First-principles data

According to ωB97X-D3(BJ), the gas-phase abstraction Ru(CH3)Cp(CO)2 + Cl → Ru(CH2)Cp(CO)2 + HCl has a Hirshfeld atomic charge of ruthenium in product 1 of 0.33 e, a Cl-H distance (new bond, second product) of 1.28 Å, a Mayer bond order of the new Cl-H bond in the second product of 0.99 and a Hirshfeld charge of the chlorine atom in the second product of -0.13 e.